Crystal  Symmetry  System  Functional  Remark  Result
4H-SiC  P63mc  Si on the C site complexed with a Cl-for-C substitution, 4H polytype, charge +2, spin 1/2, on the hexagonal site of C and the quasi-cubic site of C, about Cs symmetry, nucleus: C with 4 Si at 1.84 to 1.88 Å, 1.84 Å from the atom with the most spin, mean of 2 alike  HSE06  -  smallest-magnitude principal component of the carbon-13 HFC tensor 21.1 MHz; ¹³C hyperfine tensor eigenvalue with the second-largest absolute value 21.4 MHz; largest-magnitude principal component of the carbon-13 HFC tensor 27.1 MHz; core contribution to A_iso(¹³C) -0.11 MHz
α-quartz SiO2(0001) with 9.7 geminal silanols per nm² after 6.3 OH per nm² were exchanged for F  -  one impact of a neutral 25 eV Ar atom, incident along the normal, aimed at a point 0.1 Å from the highest Si atom, on a line that passes 1.10 Å from F 0.1 Å above the top and 1.50 Å from O 0.4 Å below the top, slab at 0 K  r2SCAN molecular dynamics  not checked against measurements; one trajectory, not a mean  exit angle of the scattered Ar from the surface normal 29 °; scattering angle θ of reflected argon (from the direction of incidence) 151 °
interfacial Al dangling bond backed by three N, with F added, in Si3N4 on the polar faces of Al0.25Ga0.75N  -  0.7 Å into the Al0.25Ga0.75N from interface 1, the metal face, (0001), of Al0.25Ga0.75N against Si3N4  HISS  one site in one model; the site was built around H, so may be tight; a lower structure may be missing; not checked against measurements  binding energy with respect to atomic F (positive = exothermic binding), q = 0 → 0 6.98 eV; F BE w.r.t. isolated atom (Fermi level at Al0.25Ga0.75N VB maximum, positive = bound) 3.29 eV; E_bind(F) (isolated-atom reference, exothermic positive, E_F at midgap of Al0.25Ga0.75N) 5.59 eV; energy released on binding a free F atom with the Fermi level at the bottom of the Al0.25Ga0.75N conduction band 6.98 eV
diamond cubic Si  Fd-3m  Al on Si's site next to Au on Si's site, in its lowest form at each charge  HSE06  -  minimum principal component of the elastic dipole tensor, charge state +1, Fermi level at the valence band maximum (positive for expansion) 0.3 eV; middle principal elastic dipole moment at charge +1, Fermi level at VBM (sign convention: positive expands the crystal) 3.1 eV; elastic dipole tensor, max. principal value (q = +1, E_F at VBM, > 0 for expansion) 11.1 eV
first transition state in the aqueous oxidation of the Si-H bond of Si-H on the dimer of a nine-atom cage cut from Si(100) and capped with H (a cluster model of silicon) by H2O2 with NH3  -  3 further explicit waters, etchant at 1 mol/L, its parts already together, multistep oxidation; at this point: Si-O forms  ωB97M-V/SMD//B3LYP-D4  -  WBI of the Si–H bond to the leaving group 0.91; q_IAO(central Si) 0.21 e; intrinsic atomic orbital (IAO) charge of the departing hydrogen -0.11 e; Wiberg index of the developing Si···O bond 0.17
surface-fluorinated α-Al2O3(0001), 10.2 F nm⁻²  -  reaction Al(OH)* + F* + H2O(g) → Al(OH)2* + HF(g) at a top Al atom (originally bonded to 3 F and 3 O), in a rebuilt form of the surface, 1.37 nm² cell  RPBE//r2SCAN+rVV10  not checked against measurements; the surface has many rebuilt forms, and lower ones may exist  reaction energy of the ligand uptake step 0.19 eV
diffusion of the interstitial N along the coincidence interface of tetragonal MoSi2(110) with Ta-terminated WC-type TaN(0001)  -  matched at 4:9 surface cells, rotated by 0.1°, TaN strained by 2.8% and 2.5%  RPBE  the same calculation in r2SCAN missed its lab check; an idealized interface  migration barrier along [-111] 2.17 eV; E_a for in-plane migration perpendicular to [-111] 2.37 eV; excess migration barrier over bulk for the easiest direction 1.30 eV; migration barrier in the easiest direction minus the bulk's, plus the segregation energy -2.67 eV
Ti-doped tetragonal Hf0.5Zr0.5O2 (P42/nmc) with 12.5% of the cation sites substituted  -  clamped to the polar phase's (111) plane at 0% biaxial strain, in its own lowest orientation, one quasi-random Hf14Zr14Ti4O64 cell  r2SCAN+rVV10  this method missed its lab check; the tetragonal cell is distorted, and is tetragonal only on average  energy relative to the polar orthorhombic Pca2_1 film 24.8 meV per formula unit
Si0.5Ge0.5(100), with OH on each dimer's Si and H on its Ge, on alternate sides of the row  -  etch step (*Ge)2(*GeH)Si(OH) + HBr(g) → (*Ge)2SiBr(OH) + *GeH2 (HBr breaking the Si-Ge dimer bond), at the Si that starts bonded to O at 1.66, Ge at 2.39, Ge at 2.39 and Ge at 2.46 Å, whose 2.46 Å bond breaks, 1.22 nm² cell  r2SCAN+rVV10  one random arrangement of the alloy  change in zero-point energy upon adsorption, before reaction 0.06 eV; zero-point vibrational energy (ZPVE) contribution to the reaction energy from isolated reactants to product 0.07 eV
Si40O70 model of amorphous SiOₓ with x = 1.75  -  one NH3 molecule, at one cell's lowest site, centred 2.4 Å from the nearest atom of the undisturbed glass, closest contact N to Si 2.04 Å, at rest  r2SCAN+rVV10  the glass is a bond-switching model  7th highest harmonic vibrational wavenumber of the guest in the rigid glass 750 cm-1; 8th highest harmonic vibrational wavenumber of the guest in the rigid glass 740 cm-1; 9th highest harmonic vibrational wavenumber of the guest in the rigid glass 360 cm-1; 10th highest harmonic vibrational wavenumber of the guest in the rigid glass 220 cm-1; 11th highest harmonic vibrational wavenumber of the guest in the rigid glass 210 cm-1; 12th highest harmonic vibrational wavenumber of the guest in the rigid glass 160 cm-1
orthorhombic RhSi  Pnma  vacancy-assisted Be migration, on Si's site, paired with a vacancy of Si, axes b < a < c  optB86b-vdW on r2SCAN geometries  not checked against measurements; activation energies built on it missed their lab check  migration energy along [010] 0.78 eV; upper bound on the migration barrier for three-dimensional diffusion 1.67 eV; highest transition-state energy among the impurity hops, referenced to the ground-state impurity–vacancy complex 0.78 eV
wurtzite ZnO  P63mc  Pt at an interstitial site, in the lowest form on its migration path  HSE06  a rival form or path lies close; not checked against measurements  relaxation volume in charge state 0 20.2 Å3
amorphous GeSe2 network  -  one HCl molecule, at one cell's lowest site, centred 3.51 Å from the nearest atom of the undisturbed glass, closest contact H to Se 2.40 Å  r2SCAN on r2SCAN+rVV10 geometries  not checked against measurements; a learned potential made the glass  gas insertion energy E_ins (w.r.t. the free gas, negative for binding) -0.23 eV
single Re atom on S-deficient freestanding monolayer 1T-ZrS2, one S atom removed from the top surface  -  where it lands from above, in a periodic sheet of 47 atoms  r2SCAN+rVV10  -  energy of the highest occupied state referenced to the atom-side vacuum level -5.79 eV; absolute LUMO level on the vacuum scale, atom side -5.04 eV
Ga adatom on Hf(0001)  -  -  transition-state theory on r2SCAN+rVV10 with PBEsol's prefactor  this method missed its lab check on barriers; the slab's magnetism may be an artefact  Γ_hop per path in the easiest direction at 25 °C 7.2e+07 s⁻¹; Γ_hop per path in the easiest direction at 100 °C 6.3e+08 s⁻¹; Γ_hop per path in the easiest direction at 250 °C 7.6e+09 s⁻¹; Γ_hop per path in the easiest direction at 400 °C 3e+10 s⁻¹
bare Ag(111)  -  ordered monolayer of the phosphonic acid C4H11O3P (R-PO(OH)2 → RPO3* + H2, R = butyl), 3.97 molecules per nm², 2 per cell  r2SCAN+rVV10 on rev-vdW-DF2 geometries  this kind of calculation missed its lab check; such changes were mostly too negative  coating-induced work function change 0.75 eV
tetragonal (P42/nmc) ZrO2:N,Cl with anion-site concentrations of 1.56% N and 1.56% Cl  -  stress-free, Zr32O62NCl cell  HSE06  not checked against measurements; the tetragonal cell is distorted, and is tetragonal only on average  mean electronic dielectric constant 4.74
nitrided SiO2 film on the polar 4H-SiC surfaces  -  Si atom (bonded to 3 O at 1.61 to 1.66 Å and 1 Si at 2.48 Å; 1.3 Å from the defect's centre; 4.0 Å into the amorphous SiO2 from the interface at the C face (000-1) of 4H-SiC) at an O vacancy (charge 0; 4.3 Å into the amorphous SiO2 from the interface at the C face (000-1) of 4H-SiC) in a stack  PBEsol ΔSCF on HSE06 geometries  atoms' shifts narrowly missed their lab check; one small model of the interface; the frozen core made Si's shifts 12% too large in test molecules  Si 2p binding energy shift with respect to the same atom without the defect -0.54 eV; initial-state component of the Si 2p CLS vs. the same atom in the defect-free cell -0.07 eV; final-state (screening) contribution to the Si 2p binding energy shift relative to the same atom in the defect-free structure -0.47 eV
Ir(111) (clean)  -  band of the antisymmetric deformation of CH3 bonded to N (the higher in wavenumber of 2 such; 2 modes per cell) at the reacting site before the step SiMe3* → SiMe2* + Me* (earlier: SiMe3(NMe2) dissociates at its bond to NMe2), 1.0 nm² cell  PBEsol  such values missed their lab check in r2SCAN+rVV10  harmonic freq. (intensity-weighted avg.) 1399 cm-1
cubic HfC  Fm-3m  vacancy-assisted Al migration, on Hf's site, paired with a vacancy of Hf, rich limits set by the pure elements or spontaneous vacancies, ignoring other compounds  optB86b-vdW on r2SCAN geometries  the same calculation in r2SCAN missed its lab check; a lower path may be missing; diffusion in real samples may be far faster  activation energy of diffusion with equilibrium vacancies, Hf-rich 12.01 eV; activation energy of diffusion with equilibrium vacancies, C-rich 10.59 eV
monoclinic ZrO2  P21/c  Ta-for-Zr substitution complexed with a Mg-for-Zr substitution, charge -2, spin 1/2, about C1 symmetry, nucleus: Ta with 7 O at 2.00 to 2.25 Å, part of the defect and with the most spin  PBEsol on HSE06 geometries  transition-metal guests' couplings missed their lab check; much of the isotropic part may be the PAW potential's error; the PAW potential made test molecules' isotropic parts too large; the orbital term is left out, and may be large; the isotropic part lacks core polarization  isotropic hyperfine coupling constant of ¹⁸¹Ta -209 MHz
reaction TiBr4* → TiBr3* + Br* on Al-terminated γ-TiAl(110) precovered with 6.6 C2H5 per nm²  -  1.37 nm² cell  harmonic transition-state theory on optB88-vdW//rev-vdW-DF2  the same calculation in rev-vdW-DF2 missed its lab check on clean surfaces' barriers; the barrier may be too high, as the path starts above the reactants' lowest state; the surface itself rearranges; the layer rearranges into a higher form than its reference, and a lower one may exist; may include a further rebuilding of the surface; may be too fast, as any rise to the separated fragments isn't counted  log10 of the reactive sticking coefficient at 300 °C, neglecting site blocking by the layer -16.1
amorphous indium gallium oxide with an atomic In:Ga ratio of 1:2  -  O atom (bonded to 3 Ga at 1.84 to 2.11 Å), defect-free, quenched sample 7  r2SCAN with semicore states  such values missed their lab check; a learned potential made the glass  ¹⁷O quadrupolar coupling constant C_Q 4.51 MHz
H-terminated Ge(100)-(2×1) (one H per dimer atom)  -  gain peak (mostly the C-H stretch of CH3 bonded to N; the lower in wavenumber of 2 such) in the infrared difference spectrum (after less before, reacting groups only, field normal to the surface, 20 cm-1 line width) of the step Ge-H* + Hf(NEtMe)4 → Ge-NEtMe* + HfH(NEtMe)3, 1.3 nm² cell  r2SCAN+rVV10  not checked against measurements; the product may have lower forms  infrared intensity per cell of a single line as high as the gain peak 10 km/mol
hexagonal La2O3  -  Cr-for-La substitution, net spin 1 μB at charge +4 and 0 μB at charge +3  r2SCAN  one charge would lose its carrier to a band; such values missed their lab check  ħω_eff, charge state q = +4, along the +4/+3 configuration coordinate 16 meV; E(q = +3, R_eq of q = +4) − E(q = +3, R_eq of q = +3) 0.76 eV; S_HR in charge state +3, from the geometry of charge state +4 25; ħω_eff, charge state q = +3, along the +4/+3 configuration coordinate 23 meV; free-to-bound emission linewidth at 0 K (electron capture in charge state +4) 0.42 eV
amorphous In-Ga-Zn oxide (In:Ga:Zn = 2:1:2)  -  Ga atom (bonded to 4 O; 2.70 Å from the defect) at interstitial H (charge -1; as H on metal; nearest metals In at 1.8 Å, In at 2.2 Å, Ga at 2.7 Å, Zn at 2.8 Å and Ga at 2.9 Å)  HSE06 on r2SCAN geometries  such values missed their lab check; a learned potential made the glass; usually not the lowest form at this charge  ⁷¹Ga NMR quadrupolar coupling parameter C_Q 22.0 MHz
the reaction Si2Cl6* → 2 SiCl3* on Ni/Si-terminated NiSi(111) precovered with 1.9 (EtCp) per nm²  -  1.54 nm² cell  optB88-vdW//rev-vdW-DF2  the same calculation in rev-vdW-DF2 missed its lab check on clean surfaces' barriers; a lower path, on which other bonds change too, may exist; no saddle, and the path may rise further  activation energy along the proposed path, from the adsorbed reactant 1.09 eV; E_max(proposed path) − E(gas-phase reactant) 0.25 eV
amorphous Ga-Zn oxide (Ga:Zn = 5:1)  -  Ga atom (bonded to 4 O; 2.62 Å from the defect) (the lower in coupling of 2 such) at interstitial H (charge -1; as H on metal; nearest metals Zn at 1.7 Å, Ga at 1.7 Å, Ga at 2.6 Å, Ga at 2.6 Å and Ga at 3.3 Å)  LAK on r2SCAN geometries  such values missed their lab check; a learned potential made the glass; usually not the lowest form at this charge  ⁷¹Ga NMR quadrupolar coupling parameter C_Q -19.6 MHz
cubic Sc2O3  -  Ba-for-Sc substitution, on the 8a site with 6 O neighbours at a mean 2.12 Å  r2SCAN  -  Q_Bader(Ba), q = +1 1.51 e; Q_Bader(Ba), q = -1 1.48 e
AlH2(iPr-amd) adsorbed on Al/Cu-terminated η2-CuAl(001) (axes b < c < a)  -  iPr-amd: N,N'-diisopropylacetamidinate  rev-vdW-DF2  this method missed its lab check  surface binding energy of the adsorbate, E_b (negative if bound) -2.16 eV; E_form using solid Al and CH4, NH3 and H2 gases as references 4.06 eV
amorphous multicomponent oxide with In, Ga and Zn cations in a mole ratio of 1:4:1  -  O atom (neighbours Ga at 1.84 Å (which has 5 O), Ga at 2.09 Å (6 O), In at 2.20 Å (5 O), Ga at 2.25 Å (4 O); 2.43 Å from the defect) at an O vacancy (charge 0; the missing O was bonded to 3 Ga; nearest metals Ga at 1.5 Å, Ga at 1.7 Å, Ga at 2.3 Å, Ga at 3.1 Å and Zn at 3.1 Å), 1 eV broadening, energy scale calibrated to ZnO's measured peak  LAK with a full core hole on r2SCAN geometries  such values missed their lab check; a learned potential made the glass  rising-edge energy at 0.25 Mb in the O K-edge absorption spectrum 531.79 eV; spectral centroid E_c of the oxygen K-edge absorption in the range 528 to 548 eV 538.75 eV; location of the 1st of 4 maxima in the O K-edge absorption cross-section 533.4 eV; energy position of oxygen K-edge XANES peak 2 of 4 535.4 eV; O K-edge absorption peak energy (3rd of 4 peaks) 539.6 eV; 4th peak energy in O K-XANES (of 4 peaks) 545.2 eV
Cl on O's site in amorphous In-Ga-Zn oxide (In:Ga:Zn = 2:1:1)  -  -  HSE06 (relaxed in HSE06)  a learned potential made the glass; not checked against measurements; the sites that gave a value needn't be typical  SD over sites of the energy of incorporation from ½Cl2 into an existing oxygen vacancy (charge 0 before, +1 after, Fermi level at the conduction band edge) 0.53 eV; SD over sites of the energy of incorporation from ½Cl2 into an existing oxygen vacancy (charge +2 before, +1 after, Fermi level at the conduction band edge) 0.67 eV